DFT results

clean hexagonal La2O3(0001), ordered monolayer of the sulfonic acid C4H10O3S (R-SO3H → RSO3* + H*, R = butyl, H* on a surface anion), 2.99 molecules/nm², 2 per cell; optB88-vdW on rev-vdW-DF2 geometries (remark: not checked against measurements; includes a rearrangement of the surface); reaction energy per molecule (from the uncoated surface and the gas, negative if favourable): -3.08 eV
clean Ni(111) single-crystal surface, ordered monolayer of the carboxylic acid C9H18O2 (R-COOH → RCOO* + ½ H2, R = octyl), 5.5 molecules/nm², 2 per cell; optB88-vdW on rev-vdW-DF2 geometries (remark: not checked against measurements); reaction energy per molecule (from the uncoated surface and the gas, negative if favourable): -1.80 eV
bare AlN(10-10) surface, ordered monolayer of the thiol C6H6S (R-SH → RS* + H*, R = phenyl, H* on a surface anion), 2.59 molecules/nm², 2 per cell; optB88-vdW on rev-vdW-DF2 geometries (remark: not checked against measurements); reaction energy per molecule (from the uncoated surface and the gas, negative if favourable): -3.64 eV
clean Ag(111) single-crystal surface, ordered monolayer of the phosphonic acid C6H7O3P (R-PO(OH)2 → RPO3* + H2, R = phenyl), 4.63 molecules/nm², 2 per cell; optB88-vdW on rev-vdW-DF2 geometries (remark: not checked against measurements); reaction energy per molecule (from the uncoated surface and the gas, negative if favourable): -0.28 eV
clean Cu(100) single-crystal surface, ordered monolayer of the sulfonic acid C6H6O3S (R-SO3H → RSO3* + ½ H2, R = phenyl), 3.94 molecules/nm², 2 per cell; r2SCAN+rVV10 on rev-vdW-DF2 geometries (remark: not checked against measurements); reaction energy per molecule (from the uncoated surface and the gas, negative if favourable): -2.03 eV; work function of the uncoated surface: 4.66 eV
theta-TaN(0001) terminated by Ta, ordered monolayer of the thiol C4H10S (R-SH → RS* + ½ H2, R = butyl), 5.38 molecules/nm², 2 per cell; BEEF-vdW on rev-vdW-DF2 geometries (remark: not checked against measurements; the uncoated surface has a lower, rebuilt form); reaction energy per molecule (from the uncoated surface and the gas, negative if favourable): -2.46 eV
bare RuAl(110) surface, ordered monolayer of the carboxylic acid C11H5F17O2 (R-COOH → RCOO* + ½ H2, R = 1H,1H,2H,2H-perfluorodecyl), 2.66 molecules/nm², 1 per cell; rev-vdW-DF2 (remark: not checked against measurements; r2SCAN+rVV10's magnetism here may be an artefact); reaction energy per molecule (from the uncoated surface and the gas, negative if favourable): -2.02 eV; reaction energy per area (from the uncoated surface and the gas, negative if favourable): -5.4 eV/nm²; work function of the uncoated surface: 4.94 eV
clean Pd(111) single-crystal surface, ordered monolayer of the amine C6H7N (R-NH2 → RNH2*, R = phenyl), 5.09 molecules/nm², 2 per cell; optB88-vdW on rev-vdW-DF2 geometries (remark: not checked against measurements; r2SCAN+rVV10's magnetism here may be an artefact; not every molecule is bonded to the surface; without spin, though the layer may be magnetic); reaction energy per molecule (from the uncoated surface and the gas, negative if favourable): -1.13 eV
bare rutile SnO2(110), ordered monolayer of the sulfonic acid C12H26O3S (R-SO3H → RSO3* + H*, R = dodecyl, H* on a surface anion), 4.66 molecules per nm², 2 per cell; r2SCAN+rVV10 on rev-vdW-DF2 geometries (remark: not checked against measurements; sensitive to the slab's thickness; not every molecule is bonded to the surface); reaction energy per molecule (from the uncoated surface and the gas, negative if favourable): -3.32 eV
bare RuO2(110) surface, ordered monolayer of C6H6O (R-OH → RO* + H*, R = phenyl, H* on a surface anion), 2.55 molecules/nm², 1 per cell; r2SCAN+rVV10 on rev-vdW-DF2 geometries (remark: not checked against measurements; r2SCAN+rVV10's magnetism here may be an artefact; without spin, though the layer may be magnetic); reaction energy per molecule (from the uncoated surface and the gas, negative if favourable): -2.63 eV
clean rutile TiO2 (110) surface, ordered monolayer of the carboxylic acid C7HF5O2 (R-COOH → RCOO* + H*, R = pentafluorophenyl, H* on a surface anion), 2.61 molecules/nm², 1 per cell; r2SCAN+rVV10 on rev-vdW-DF2 geometries (remark: not checked against measurements; sensitive to the slab's thickness); reaction energy per molecule (from the uncoated surface and the gas, negative if favourable): -2.35 eV
clean Ta(110) single-crystal surface, ordered monolayer of the thiol C18H38S (R-SH → RS* + ½ H2, R = octadecyl), 5.21 molecules/nm², 2 per cell; BEEF-vdW on rev-vdW-DF2 geometries (remark: not checked against measurements); reaction energy per molecule (from the uncoated surface and the gas, negative if favourable): -3.27 eV; work function of the uncoated surface: 5.02 eV
clean Al(111) single-crystal surface, ordered monolayer of the phosphonic acid C8H19O3P (R-PO(OH)2 → RPO3H* + ½ H2, R = octyl), 4.15 molecules/nm², 2 per cell; BEEF-vdW on rev-vdW-DF2 geometries (remark: not checked against measurements; a thicker slab binds a little more weakly); reaction energy per molecule (from the uncoated surface and the gas, negative if favourable): -2.68 eV
bare tetragonal SrTiO3(001), TiO2-ended, ordered monolayer of the thiol C18H38S (R-SH → RS* + H*, R = octadecyl, H* on a surface anion), 3.3 molecules/nm², 1 per cell; BEEF-vdW on rev-vdW-DF2 geometries (remark: not checked against measurements); reaction energy per molecule (from the uncoated surface and the gas, negative if favourable): -1.88 eV
bare Au(111), ordered monolayer of the phosphonic acid C4H11O3P (R-PO(OH)2 → RPO3* + H2, R = butyl), 4.58 molecules per nm², 1 per cell; rev-vdW-DF2 (remark: not checked against measurements; without the herringbone reconstruction); reaction energy per molecule (from the uncoated surface and the gas, negative if favourable): 1.01 eV; reaction energy per area (from the uncoated surface and the gas, negative if favourable): 4.6 eV/nm²; work function of the uncoated surface: 5.44 eV
bare Pt(111), ordered monolayer of the carboxylic acid C12H24O3 (R-COOH → RCOO* + ½ H2, R = 11-hydroxyundecyl), 4.28 molecules per nm², 2 per cell; optB88-vdW on rev-vdW-DF2 geometries (remark: not checked against measurements); reaction energy per molecule (from the uncoated surface and the gas, negative if favourable): -1.63 eV
clean Ru(10-10) single-crystal surface, ordered monolayer of the amine C6H7N (R-NH2 → RNH2*, R = phenyl), 4.36 molecules/nm², 2 per cell; BEEF-vdW on rev-vdW-DF2 geometries (remark: not checked against measurements); reaction energy per molecule (from the uncoated surface and the gas, negative if favourable): -0.90 eV; work function of the uncoated surface: 4.97 eV
bare rutile GeO2(110), ordered monolayer of C6H6O (R-OH → RO* + H*, R = phenyl, H* on a surface anion), 4.2 molecules per nm², 3 per cell; r2SCAN+rVV10 on rev-vdW-DF2 geometries (remark: not checked against measurements; sensitive to the slab's thickness; protons moved, so the layer isn't quite the equation's product); reaction energy per molecule (from the uncoated surface and the gas, negative if favourable): -1.63 eV
bare CoSi2(111), ending in a Si-Co-Si trilayer, ordered monolayer of the phosphonic acid C6H7O3P (R-PO(OH)2 → RPO3H* + ½ H2, R = phenyl), 4.1 molecules per nm², 2 per cell; optB88-vdW on rev-vdW-DF2 geometries (remark: not checked against measurements; a proton has passed between the heads, so the equation gives their average form; includes a rearrangement of the surface); reaction energy per molecule (from the uncoated surface and the gas, negative if favourable): -2.44 eV
bare monoclinic HfO2(001), ordered monolayer of the carboxylic acid C12H25NO2 (R-COOH → RCOO* + H*, R = 11-aminoundecyl, H* on a surface anion), 2.53 molecules per nm², 2 per cell; BEEF-vdW on rev-vdW-DF2 geometries (remark: not checked against measurements; the surface may rebuild to a lower form; includes a rearrangement of the surface); reaction energy per molecule (from the uncoated surface and the gas, negative if favourable): -2.77 eV
α-quartz SiO2(0001) with 9.7 geminal silanols per nm², ordered monolayer of the aminosilane C10H12F5NSi (O-H* + R-SiMe2(NMe2) → O-SiMe2R* + HNMe2, R = pentafluorophenyl), 3.25 molecules per nm², 2 per cell; r2SCAN+rVV10 on rev-vdW-DF2 geometries (remark: not checked against measurements; includes a rearrangement of the surface); reaction energy per molecule (from the uncoated surface and the gas, negative if favourable): -0.36 eV
bare Co(0001), ordered monolayer of the alkyne C20H38 (R-C≡CH → RCC* + ½ H2, R = octadecyl), 5.44 molecules per nm², 2 per cell; optB88-vdW on rev-vdW-DF2 geometries (remark: not checked against measurements); reaction energy per molecule (from the uncoated surface and the gas, negative if favourable): -3.79 eV
clean Rh(111) single-crystal surface, ordered monolayer of the phosphonic acid C11H23O3P (R-PO(OH)2 → RPO3H* + ½ H2, R = undec-10-enyl), 3.22 molecules/nm², 1 per cell; r2SCAN+rVV10 on rev-vdW-DF2 geometries (remark: not checked against measurements); reaction energy per molecule (from the uncoated surface and the gas, negative if favourable): -2.55 eV; work function of the uncoated surface: 5.26 eV
clean wurtzite ZnO(10-10) slab, ordered monolayer of the amine C6H7N (R-NH2 → RNH2*, R = phenyl), 2.39 molecules/nm², 2 per cell; optB88-vdW on rev-vdW-DF2 geometries (remark: not checked against measurements); reaction energy per molecule (from the uncoated surface and the gas, negative if favourable): -1.88 eV